First-principles data

formula	symmetry	case	functional	average outward relaxation of the first-neighbor shell around the defect [Å]	maximum host-atom displacement [Å]
GeSi5C2	Pmm2	neutral C vacancy (site 2 of 2), 32-atom cell	PBE	-0.128	0.802
AlNaSi2O6 jadeite	-	neutral Si vacancy, calculated in a cell of 40 atoms	PBEsol	0.042	0.277
Ga2NP	#160	neutral P vacancy, calculated in a cell of 28 atoms	PBEsol	-0.218	0.395
MoGeSi	#107	neutral Mo-on-Ge antisite defect, calculated in a cell of 27 atoms	LDA	-0.010	0.042
zinc-blende SiSn	-	neutral Si-on-Sn antisite defect, calculated in a cell of 32 atoms	PBEsol	-0.187	0.187
Zn2MgO3	#164	neutral Zn vacancy, 24-atom supercell under +3% (0001) biaxial strain ({111} of the parent cubic lattice)	PBEsol	0.134	0.150
Al2LaBaSi2	#191	neutral Al vacancy, calculated in a cell of 36 atoms	PBEsol	-0.173	0.176
Mg2CdZnO4	P4/mmm	neutral Mg-on-Cd antisite, 32-atom cell	PBE	-0.121	0.122
TiHfPb2O6	#8	neutral O vacancy (next to 1 Hf and 1 Ti), calculated in a cell of 30 atoms	PBE	0.141	0.252
SiC	Cmmm	neutral C-on-Si antisite, 28-atom cell	PBE+D3(BJ)	-0.286	0.295
TiMo2Si6	C222	neutral Ti vacancy, 36-atom cell	PBE	-0.053	0.117
Ge3Si	#8	neutral Ge vacancy (site 6 of 9), calculated in a cell of 36 atoms	PBEsol	-0.333	0.469
MoW3S7Se	#156	neutral Se vacancy, calculated in a cell of 48 atoms	PBE+D3(BJ)	-0.066	0.082
GaAuLi2	#216	neutral Au-on-Li antisite defect (next to 4 Ga and 4 Li), calculated in a cell of 32 atoms	PBEsol	-0.012	0.053
GaFeLuO4	#160	neutral Ga-on-Lu antisite defect, calculated in a cell of 28 atoms	PBE	-0.129	0.228
SeS	#3	neutral S vacancy (next to 2 Se), calculated in a cell of 24 atoms	PBE+D3(BJ)	-0.416	0.431
Hf2Rb2O5	#123	neutral O vacancy (4-fold site), calculated in a cell of 36 atoms	PBE	0.096	0.176
AlP	#44	neutral P-on-Al antisite defect, biaxially strained by +0.8% in the (110) plane, cell of 32 atoms	PBE	0.045	0.075
HfZrN2	I41/amd	neutral Zr vacancy, 32-atom cell	PBEsol	0.051	0.084
PtCdF6	#148	neutral F vacancy, calculated in a cell of 32 atoms	PBEsol	-0.134	0.320
Pb2SeTe	#6	neutral Pb vacancy (site 1 of 6), calculated in a cell of 24 atoms	PBE	0.074	0.231
NbTiO4	#51	neutral Ti vacancy, calculated in a cell of 24 atoms	r2SCAN	0.197	0.476
Sn4GeSeTe4	#8	neutral Se-on-Sn antisite defect (site 4 of 4), calculated in a cell of 30 atoms	PBEsol	0.007	0.220
InGaMgO4	R3m	neutral Ga vacancy, 28-atom cell	PBE	0.151	0.368